Simulation summary

| formula | space group | system | method | remark | incompressibility [GPa] |
|---|---|---|---|---|---|
| Pb2Ti2O5 | P4/mmm, no. 123 | - | PBEsol | - | 119 |
| Hf8Ru3Ni | P4/mmm | - | PET-OMat-S (machine-learned potential) | - | 143 |
| TiZnGa | P63/mmc | - | MACE-MPA-0 (machine-learned potential) | - | 114 |
| PdCoAuIn | Pmmm, no. 47 | - | PBEsol | - | 164 |
| TiSnTaSe6 | P3m1, no. 156 | - | rVV10 | - | 39 |
| Cs4RbAgO2Se | P4/mmm | - | SevenNet-l3i5 (machine-learned potential) | - | 20 |
| AgCu8In3 | R3m, no. 160 | - | PET-OMat-S (machine-learned potential) | - | 104 |
| WNi4Al3 | I4/mmm, no. 139 | - | PBEsol | - | 188 |
| TiSnSe | P4/nmm, no. 129 | - | PBEsol | - | 99 |
| Au3AgIn3Sb2 | I-4m2, no. 119 | - | PET-OMAD-S (machine-learned potential) | - | 77 |
| Fe4Ni5 | I4/mmm, no. 139 | - | MACE-MPA-0 (machine-learned potential) | doubtful: the cell is unstable against strain in DFT | 181 |
| K2CuAuC4 | P4/mmm, no. 123 | - | PBEsol | - | 39 |
| LiTaRhTl | F-43m, no. 216 | - | vdW-DF-C09 | - | 154 |
| Fr3HBr2 | P-3m1, no. 164 | - | PBEsol | - | 10 |
| LuCuSn2 | P4/nmm, no. 129 | - | PET-OMAD-S (machine-learned potential) | - | 69 |
| Pt5NiCu4 | P4/mmm | - | PET-OMat-S (machine-learned potential) | - | 190 |
| C7H8O2Te | P-1 | - | rVV10 | - | 13 |
| Hg2Ge2PAs3 | C2, no. 5 | C2-ordered, unlike-pair fraction 42% | SevenNet-l3i5 (machine-learned potential) | - | 58 |
| CaH2Se2 | P-3m1, no. 164 | same cell size and shape as CaH2S2 | r2SCAN+rVV10 | - | 37 |
| Cu7Fe | Fm-3m, no. 225 | - | MACE-MPA-0 (machine-learned potential) | not the ground state | 133 |
| Cu2ZnZrSSe3 | P1 | - | PET-MAD-S 1.6 (machine-learned potential) | - | 67 |
| sodium lanthanum titanate | P4/mmm, no. 123 | - | MACE-MPA-0 (machine-learned potential) | - | 189 |
| ZrTa3Si2 | Fmm2 | - | MACE-MPA-0 (machine-learned potential) | - | 202 |
| TaV3B4 | P-1, no. 2 | - | SevenNet-l3i5 (machine-learned potential) | - | 263 |